Computed values

Compound & System & Method & Remark & Result \\
\hline
reaction Ru(acac)3* → Ru(acac)2* + acac* on Ru(0001) precovered with 3.8 NH per nm² & 1.59 nm² cell, acac: acetylacetonate & harmonic transition-state theory on RPBE//rev-vdW-DF2 & the barrier may be too high, as the path starts above the reactants' lowest state; any barrier to entering the layer is left out; DFT didn't follow the whole path; may be too fast, as any rise to the separated fragments isn't counted & common logarithm of the reaction probability per surface collision from the gas phase at 300 °C, layer blocking not included -35.1 \\
loss of one O atom from adsorbed MoO₂I₂ to the Mo(111) surface, leaving MoOI₂* and O* & - & harmonic transition-state theory on RPBE//rev-vdW-DF2 & it probably has a faster way to split & log₁₀ of the surface reaction probability per collision from the gas phase at 300 °C 0.0 \\
elementary step Rh(CH₂CHCH₂)₃* → Rh(CH₂CHCH₂)₂(CH₂CHCH)* + H* on H-covered Rh(111) with 5.1 preadsorbed H atoms per nm² & simulation cell of 1.57 nm² in the surface plane & harmonic transition-state theory on rev-vdW-DF2 & this method missed its lab check on clean surfaces' barriers; any barrier to entering the layer is left out; may be too fast, as any rise to the separated fragments isn't counted & common logarithm of the reaction probability per surface collision from the gas phase at 300 °C, layer blocking not included 0.0 \\